We ran r²SCAN on the aluminum chromium zirconium nitride Al3CrZr24N32 in I4/mmm (remark: the magnetic order is undecided) and found that its net magnetization is 0.0 μB/atom.
We ran r²SCAN on SrMg2Pd2 intermetallic in I4/mmm and found that its net magnetization is 0.0 μB/atom.
When the lanthanum bismuth oxide LaBiO3 in R3c is calculated with HSE06, the average volume per atom is 18 Å³/atom.
When La2TeBr2 in R-3m is calculated with r2SCAN+rVV10, the lowest plasma energy Ep over electric-field directions is 0.17 eV, the ωp,mid/ωp,max (principal values) is 1, the solar absorption efficiency of a flat surface is 60 %, the visible light transmission (VLT) at 200 nm film thickness is 0.00 %, the −ε1/ε2 at 555 nm is 0.00 and the reflectance (555 nm) is 32 %.
When Fe8Co3Ni intermetallic in P-3m1 is calculated with r²SCAN, the net magnetization is 2.4 μB/atom.
We ran r2SCAN+rVV10 on the (10-11) surface of scandium sulfide ScS in P63/mmc and found that its workfunction is 3.6 eV.
When CoNi intermetallic in I41/amd is calculated with r²SCAN, the net magnetization is 1.3 μB/atom. Experimentally, Co0.5Ni0.5 (alloy, fcc, Fm-3m) has a saturation moment per atom of 1.173 μB (298 K).
When LaGdCuTiO6 in Pc is calculated with r2SCAN+U, with HSE06's ε∞, the highest optical phonon frequency for q → 0 including the nonanalytic term is 748 1/cm and the largest principal refractive index is 2.25.
We ran r2SCAN+rVV10 on the (10-10) surface of Ba3ZnTe2S3 in P63/m and found that its surface energy per unit area is 0.4 J/m2.
When the lanthanum tin oxide La3SnO6 in R-3 is calculated with HSE06, the calculated min. direct gap is 3.43 eV and the calculated Eg^SOC is 3.29 eV.
When Nb5MoInSn intermetallic in Pmm2 is calculated with r²SCAN, the average volume per atom is 18 Å³/atom.
We ran r2SCAN+rVV10 on InGa5Hf9N9S3Cl3 in P-3 and found that its crystallographic density Dx is 7.90 g/cm3, its atomisation energy per atom is 6.11 eV per atom and its DOS at EF is 0.099 per eV per atom.
When AlSi3O2N4H in Amm2 is calculated with r²SCAN, the crystallographic density Dx is 3.05 g/cm3 and the formation energy with respect to competing phases is 125 meV per atom.
When Ti2NbCN2 in P63mc is calculated with PBEsol, the formation energy is -1.4 eV per atom.
When the niobium vanadium oxide NbV3O10 in P21 is calculated with r2SCAN+U with the gap of HSE06, with independent particles, the Im(ñ) of the film at 248 nm is 1.33 and the n_film(248 nm) is 2.65.
We ran r²SCAN on the (211) surface of CaAuSn intermetallic in F-43m (remark: perhaps lowered by a distortion) and found that its surface energy per unit area is 0.9 J/m2.
When the bismuth oxide BiO2 in P63/mmc is calculated with HSE06 with spin-orbit coupling, the HSE06 band gap including spin–orbit coupling is 0.17 eV and the topologically nontrivial band gap calculated with HSE06 is 0.17 eV.
We ran r²SCAN on CeBiNTe2 in P4/nmm and found that its formation energy is -0.9 eV per atom.
We ran r²SCAN on the barium zinc oxide Ba2Zn5O7 in Cmc21 and found that its ε_inf is 4.20, its frequency of the softest optical mode at the Brillouin-zone center is 35 1/cm, its highest optical phonon frequency for q → 0 including the nonanalytic term is 663 1/cm and its average frequency ω_avg of the polar lattice vibrations is 194 1/cm.
We ran r2SCAN+rVV10 on 1T-MoS2 in P-3m1 and found that its formation energy is -0.7 eV per atom. Measurements on MoS2 (P63/mmc) find a formation enthalpy of -276.1 kJ/mol (single crystal, 298 K).
We ran r²SCAN on Ti6AuIn intermetallic in Pm-3 and found that its largest atomic magnetic moment is 0.46 μ_B, its magnetization is 0.00 T, its magnitude of the spin polarisation of the Fermi-level density of states is 0.00 % and its energy advantage of parallel spin alignment over the best alternative arrangement is -10 meV per magnetic atom.
When MgZr2Te3 in R3m is calculated with r²SCAN, the crystallographic density Dx is 6.56 g/cm3, the atomisation energy per atom is 4.26 eV per atom and the DOS at EF is 0.093 per eV per atom.
When the (10-11) surface of potassium sodium zinc arsenide K2Na2ZnAs2 in R-3m is calculated with r2SCAN+rVV10, the surface energy per unit area is 0.3 J/m2.
When VOF in Pnma is calculated with r2SCAN+U, the crystallographic density Dx is 3.97 g/cm3 and the formation energy with respect to competing phases is 23 meV per atom. In the lab, VOF (rutile, P42/mnm) shows a density of 4.41 g/cm³ (X-ray density, X-ray cell).
We ran r2SCAN, for the best-conducting or the mean polarisation on Ag5Br2Cl4 in R-3m and found that its first plasmon energy Ep (best-conducting or mean polarisation) is 1.29 eV.
We ran r²SCAN on CsTlZrTe2Se in P21/c and found that its formation energy is -1.1 eV per atom.
We ran PBEsol on the zirconium nitride Zr3N2 in R-3m and found that its formation energy is -1.6 eV per atom.
We ran G₀W₀@r2SCAN (with r2SCAN's spin-orbit coupling added) on Na2BiSbS4 in P21/m and found that its minimum vertical band gap from one-shot GW with spin-orbit coupling is 1.91 eV and its calculated G0W0+SOC direct–fundamental gap difference is 0.13 eV.
We ran Boltzmann equation in r2SCAN+U on the lanthanum tungsten oxide La2W3O12 in C2/c (temperature: 300) and found that its mode-averaged phonon linewidth normalized by frequency at 300 K in r2SCAN with a Hubbard U correction is 2.8 % and its r2SCAN+U coherence fraction κC/(κP + κC) at 300 K is 21 %.
When Ca2MgAl3Si3P in Pm is calculated with r²SCAN, the crystallographic density Dx is 2.35 g/cm3, the formation energy with respect to competing phases is 27 meV per atom, the atomisation energy per atom is 3.93 eV per atom and the DOS at EF is 0.01 per eV per atom.
When Ag2BeSiO4 in I-4 is calculated with r²SCAN, the modulus of rigidity (G) is 45 GPa and the Young's modulus is 123 GPa.
When HfZnAl2 intermetallic in P4/mmm is calculated with r²SCAN, the average volume per atom is 16 Å³/atom.